Computed values

B3LYP predicts that ilmenite FeTiO3 (R-3) (remark: in its own antiferromagnetic order) has a net magnetization of 0.0 Bohr magnetons per atom.
HSE06+D3 gives MnBr2 (manganese(II) bromide) (P-3m1, trigonal) (remark: D3 may have made this false; in its own antiferromagnetic order) a net magnetization of 0.0 Bohr magnetons per atom.
HSE06 hybrid DFT gives awaruite (FeNi3) a net magnetization of 1.5 Bohr magnetons per atom. Experiment gives it a saturation moment per atom of 1.2 μB (Cu3Au type, 0 K, ordered state).
r²SCAN+D3 gives franklinite (zinc ferrite) (remark: in its own antiferromagnetic order) a net magnetization of 0.0 Bohr magnetons per atom.
r²SCAN+rVV10 gives ilmenite cobalt titanate (remark: in its own antiferromagnetic order) a net magnetization of 0.0 Bohr magnetons per atom.
revPBE gives haydeeite (Cu3Mg(OH)6Cl2) (remark: in its own antiferromagnetic order) a net magnetization of 0.0 Bohr magnetons per atom.
r²SCAN+D3 gives Ba4Ru3O10 (Cmce, orthorhombic) (remark: in its own antiferromagnetic order) a net magnetization of 0.0 Bohr magnetons per atom.
DFT-LDA predicts that BaEu2ZnO5 (Pnma, orthorhombic) has a net magnetization of 1.3 Bohr magnetons per atom.
AM05 predicts that NaMnF3 (sodium manganese trifluoride) (Pnma, orthorhombic) (remark: in its own antiferromagnetic order) has a net magnetization of 0.0 Bohr magnetons per atom.
DFT (PBE) predicts that C40 tantalum disilicide has a net magnetization of 0.0 Bohr magnetons per atom.
revPBE gives Dy-211 (BaDy2CuO5) (remark: in its own antiferromagnetic order; 4f moments left out) a net magnetization of 0.0 Bohr magnetons per atom.
optB88-vdW gives UN (uranium nitride) (Fm-3m, cubic) a net magnetization of 0.7 Bohr magnetons per atom.